Computed values

Crystal	Symmetry	Theory	Remark	net spin moment [μB per atom]
IrNaSe₂	P3̄m1	r²SCAN+rVV10	-	0.0
CRe₈W	P6̄m2	r2SCAN	-	0.0
P₃SiTi₄	P6̄m2	PBEsol	-	0.0
HfTi3N5	Cm	r2SCAN	-	0.0
H₃KMg	Cmcm	r2SCAN	-	0.0
FeHf₅OOs₂	P4/mmm	r2SCAN	the magnetic order is undecided	0.0
CdCl₂	R3̄m	HSE06+D3	-	0.0
Ni₃O₆Si	R3	r²SCAN+U	-	0.4